{"formula": "CuMoO4-III", "case": "biaxially strained by -3% in the (010) plane", "xc": "DFT (PBEsol)", "remark": "not the ground state; doubtful: two programs disagree under PBEsol", "total magnetic moment per atom [μ_B/atom]": 0.00}
{"formula": "In3Al2N3P2", "sg": "R3m", "case": "at the lattice parameters of Ga3Al2N3P2", "xc": "r2SCAN+SOC", "calculated energy gap [eV]": 0.00}
{"formula": "ZnIn2SnAs4 (zinc indium tin arsenide)", "sg": "I-42m", "xc": "r2SCAN50", "calculated energy gap [eV]": 2.53}
{"formula": "In2Ga2PSb3", "sg": "Cm", "case": "3 GPa", "xc": "B1WC", "calculated smallest direct gap [eV]": 0.909}
{"formula": "CaMg2Se3 (calcium magnesium selenide)", "sg": "P-3m1", "xc": "TASK", "hole conductivity effective mass (directional harmonic mean) [m_0]": 0.504}
{"formula": "Ruddlesden-Popper Ba2SnO4", "sg": "I4/mmm", "case": "[001], [100] shear strain component = +3%", "xc": "rigid-ion Morse (force field)", "lowest Γ-point phonon frequency excluding acoustic modes (imaginary reported as negative) [cm-1]": 86.51}
{"formula": "ScInSe2 (scandium indium selenide)", "sg": "P6_3/mmc", "xc": "PET-OMat-S (machine-learned potential)", "lowest Γ-point phonon frequency excluding acoustic modes (imaginary reported as negative) [cm-1]": 35.44}
{"formula": "HfV3S3Se5", "sg": "P3m1", "xc": "r2SCAN+D3(BJ)", "average volume per atom [Å^3/atom]": 20.5}
{"formula": "HfSSe", "sg": "P3m1", "case": "biaxially strained by -2.4% in the (0001) plane", "xc": "rev-vdW-DF2", "total energy per atom referenced to zero strain [meV/atom]": 14.11, "average in-plane stress (tensile positive) [GPa]": -4.108}
{"formula": "CaLa2VO6 (calcium lanthanum vanadium oxide)", "sg": "R-3", "xc": "MS-PBEl", "total magnetic moment per atom [μ_B/atom]": 0.10}
{"formula": "stannite Cu2ZnSiTe4", "sg": "I-42m", "xc": "BEEF-vdW", "lowest Γ-point phonon frequency excluding acoustic modes (imaginary reported as negative) [cm-1]": 43.53}
{"formula": "Zn5MgS6 (zinc magnesium sulfide)", "sg": "C2/m", "xc": "DFT (r2SCAN)", "ΔH_f [eV atom⁻¹]": -0.85}
{"formula": "intermetallic ScTiPt4Al2", "sg": "P4/mmm", "case": "at the lattice parameters of ScTiNi4Al2", "xc": "BLYP", "density of electronic states g(E) within roughly 0.2 eV on either side of the Fermi level [states/eV per atom]": 0.572}
{"formula": "CoSi", "sg": "Immm", "case": "+2.25% shear strain between [010] and [001]", "xc": "GFN1-xTB (tight binding)", "lowest Γ-point phonon frequency excluding acoustic modes (imaginary reported as negative) [cm-1]": 138.0}
{"formula": "GaAlN2 (gallium aluminum nitride)", "sg": "Pmmn", "case": "biaxially strained by -3% in the (100) plane", "xc": "DFT (r2SCAN)", "longest N bond length in the first coordination shell [Å]": 2.096, "ε_⊥ (normal to the (100) plane) [%]": 1.238}
{"formula": "Sr2Co3O5 (strontium cobalt oxide)", "sg": "Immm", "xc": "PET-OMat-S (machine-learned potential)", "lowest Γ-point phonon frequency excluding acoustic modes (imaginary reported as negative) [cm-1]": 74.23}
{"formula": "Ba3CdSn2O8 (barium cadmium tin oxide)", "sg": "Pm", "xc": "r2SCAN+D3(BJ)", "remark": "doubtful: it includes the strain energy of another functional's geometry", "ΔH_f [eV atom⁻¹]": -2.27}
{"formula": "Li2CrOBr5", "sg": "Cm", "xc": "hybrid DFT (HSE06)", "calculated density [g/cm3]": 3.140, "⟨d_NN⟩ [Å]": 2.208, "a [Å]": 7.404, "lattice constant b [Å]": 11.49, "c lattice constant [Å]": 6.913, "β (conventional cell) [°]": 120.0}
{"formula": "HgAlSBr", "sg": "P3m1", "xc": "r2SCAN+D3(BJ)", "ΔH_f [eV atom⁻¹]": -0.97}
{"formula": "AgCuV2O4", "sg": "P-6m2", "xc": "DFT (PBEsol)", "compression modulus [GPa]": 80}
{"formula": "intermetallic Au2Ag3", "sg": "Immm", "xc": "TM", "ΔH_f [eV atom⁻¹]": -0.05}
{"formula": "NaAgCdSiO4", "sg": "I-4", "xc": "DFT (PBEsol)", "compression modulus [GPa]": 93}
{"formula": "Y2S2Se", "sg": "Immm", "xc": "WC", "electron effective mass [m_0]": 0.42}
{"formula": "Ti3VC2Ga2", "sg": "P3m1", "xc": "DFT (PBEsol)", "C33 [GPa]": 288.5, "C44 [GPa]": 124.2, "Poisson's ratio from the Hill-averaged bulk and shear moduli": 0.207, "longitudinal wave speed c_L in a polycrystal [km/s]": 7.334, "shear sound speed (polycrystalline) [km/s]": 4.456, "Debye temperature from elastic wave velocities [K]": 625.8}
{"formula": "intermetallic Mg2Rh3In", "sg": "Cmmm", "xc": "HSE12s", "calculated energy gap [eV]": 0.00}
{"formula": "Y3ScP4 (yttrium scandium phosphide)", "sg": "Pm-3m", "xc": "DFT (r2SCAN)", "G_Hill [GPa]": 64.96, "E_Hill [GPa]": 157.7, "highest zone-center phonon frequency of the computed cell [cm-1]": 303.8, "excess enthalpy over a mechanical mixture of Fm-3m ScP and Fm-3m YP [meV/atom]": 36.53, "Poisson's ratio from the Hill-averaged bulk and shear moduli": 0.213, "longitudinal wave speed c_L in a polycrystal [km/s]": 6.586}
{"formula": "InAl2P3 (indium aluminum phosphide)", "sg": "P3m1", "xc": "PET-MAD-S 1.6 (machine-learned potential)", "average volume per atom [Å^3/atom]": 22.2}
{"formula": "YCu2GeSi", "sg": "I4mm", "xc": "HSE12s", "average volume per atom [Å^3/atom]": 16.4}
{"formula": "InAl4As4Bi", "sg": "R3m", "xc": "hybrid DFT (HSE06)", "calculated smallest direct gap [eV]": 0.558}
{"formula": "famatinite-type Cu3AsSe4", "case": "[110], [001] shear strain component = +4.5%", "xc": "hybrid DFT (HSE06)", "remark": "doubtful", "calculated smallest direct gap [eV]": 0.340, "observed": "unstrained Cu3AsSe4 (I-42m): band gap = 0.88 eV (298 K)"}
{"formula": "HSbS2", "sg": "C2/m", "case": "biaxially strained by +2.4% in the (010) plane", "xc": "PBEsol+D3(BJ)", "total energy per atom referenced to zero strain [meV/atom]": 4.018, "average in-plane stress (tensile positive) [GPa]": 1.322}
{"formula": "Sn2Ge3S2Se3", "sg": "R3m", "case": "-2.25% strain applied along the [0001] axis", "xc": "DFT (r2SCAN)", "total energy per atom referenced to zero strain [meV/atom]": 0.526, "uniaxial stress (+ tensile, − compressive) [GPa]": -0.314}